crystal & symmetry & measured & theory & remark & result \\
\hline
intermetallic TaNbSn & Cmcm, no. 63 & - & PBEsol, Reuss's bound at 300 K & - & Reuss-averaged bulk modulus at 300 K (PBEsol) 167.1 GPa \\
Tl$_{2}$Sn$_{2}$S$_{3}$ (thallium tin sulfide) & C2/c, no. 15 & - & r²SCAN+rVV10 & - & highest conduction- or valence-band effective mass m* in any direction 6.22 m_0 \\
BaRhSb$_{2}$ (barium rhodium antimonide) & Cmcm, no. 63 & - & r²SCAN+rVV10 & - & calculated electronic band gap 0.0 eV \\
Cu$_{3}$Se$_{2}$ (copper selenide) & P$\bar{4}$2$_{1}$m, no. 113 & - & r²SCAN+rVV10 & the magnetic order is undecided & magnetic moment per atom 0.1 μB/atom \\
Ba2TbTaO6 & I4/m & - & DFT (r2SCAN) & - & formation energy from the elements -3.5 eV atom⁻¹ \\
intermetallic SrCo$_{2}$Al$_{9}$ & P6/mmm, no. 191 & density 3.49 g/cm³ (single crystal, measured density) & DFT (r2SCAN) & - & mass density 3.58 g cm⁻³; energy above the convex hull of competing phases -53 meV atom⁻¹; E$_{coh}$ per atom 4.03 eV atom⁻¹; DOS at the Fermi level 0.13 per eV per atom \\
Ruddlesden-Popper Sr2SnO4 & I4/mmm & - & DFT (r2SCAN) & - & conduction-band density of states effective mass 0.37 m_0; smallest principal value of the conduction-band effective mass tensor 0.36 m_0; electron effective mass in the heaviest direction 0.42 m_0; energy separation to the next conduction band at the CBM 1.89 eV; hole density-of-states effective mass 3.29 m_0; m$_{h}$* along the lightest direction 0.96 m_0 \\
LaBN$_{2}$ & R$\bar{3}$m, no. 166 & - & DFT (r2SCAN) & - & ion-clamped dielectric constant 4.46; lowest zone-center optical phonon frequency 198 cm-1; maximum phonon frequency ω$_{max}$ at Γ (with NAC) 1849 cm-1 \\
AuSnP (gold tin phosphide) & Cc, no. 9 & - & DFT (r2SCAN) & - & magnetic moment per atom 0.0 μB/atom \\
RbSbF$_{4}$ & P2$_{1}$/m, no. 11 & - & DFT (r2SCAN) & - & mass density 4.36 g cm⁻³; energy above the convex hull of competing phases -7 meV atom⁻¹; E$_{coh}$ per atom 3.87 eV atom⁻¹ \\
intermetallic Nb$_{2}$CuZn$_{3}$ & R$\bar{3}$m, no. 166 & - & DFT (r2SCAN) & - & magnetic moment per atom 0.0 μB/atom \\
demicheleite-(Br) (BiSBr) & Pnma & - & G₀W₀@r²SCAN (with r²SCAN's spin-orbit coupling added) & - & calculated minimum direct band gap (G0W0+SOC) 2.30 eV; calculated difference between the direct and fundamental band gaps (G0W0+SOC) 0.05 eV \\
Ca$_{2}$Mg$_{2}$ZrN$_{4}$ (calcium magnesium zirconium nitride) & R$\bar{3}$m, no. 166 & - & DFT (PBEsol) & - & ion-clamped dielectric constant 7.69; lowest zone-center optical phonon frequency 79 cm-1; maximum phonon frequency ω$_{max}$ at Γ (with NAC) 655 cm-1; zero-frequency birefringence 3.73; lowest IR-active phonon frequency 79 cm-1 \\
SiCl$_{2}$ & Pnma, no. 62 & - & hybrid DFT (HSE06) & - & calculated minimum direct band gap 2.91 eV \\
CsCd$_{4}$As$_{2}$I$_{3}$ & P$\bar{4}$m2, no. 115 & - & DFT (r2SCAN) & - & mean atomic volume 37 Å3/atom \\
RbAsF6 & R-3 & - & the Bethe-Salpeter equation (on r²SCAN's bands) & - & total oscillator strength f$_{tot}$ of the first bright exciton 2.00 per nm³; exciton singlet–triplet splitting 426.6 meV; lowest bright exciton oscillator strength for optimally polarised light 3.0 per nm³; BSE binding energy of the lowest singlet exciton 3.547 eV; first bright exciton energy above S$_{1}$ 1082 meV \\
rhombohedral Bi$_{2}$Te$_{3}$ & - & density 7.7 g/cm³ (300 K) & optB88-vdW & - & mass density 7.39 g cm⁻³ \\
NeTe$_{2}$ & Pmmm, no. 47 & - & optB86b-vdW & - & mean atomic volume 33 Å3/atom \\
ThNCl & P4/nmm, no. 129 & - & r²SCAN+D4 with independent particles and HSE06's gap & - & Abbe number 26.9 \\
CsCu$_{4}$S$_{3}$ (cesium copper sulfide) & P4/mmm, no. 123 & - & DFT (r2SCAN) & - & bulk resistivity at room temperature 101 uOhm cm \\
PbBr2Cl2 & C2/m & - & r²SCAN+rVV10 & - & magnetic moment per atom 0.0 μB/atom \\
TaRuGe & Pnma & - & DFT (r2SCAN) & - & mass density 12.82 g cm⁻³; energy above the convex hull of competing phases 48 meV atom⁻¹; E$_{coh}$ per atom 6.42 eV atom⁻¹; DOS at the Fermi level 0.66 per eV per atom \\
Y$_{2}$ZrMoO$_{8}$ (yttrium zirconium molybdenum oxide) & P4/nbm, no. 125 & - & DFT (r2SCAN) & - & effective mass of electrons 3.56 m_0 \\
ordered Ge$_{0.75}$Si$_{0.25}$ & I$\bar{4}$2d, no. 122 & - & DFT (r2SCAN) & - & mean atomic volume 22 Å3/atom \\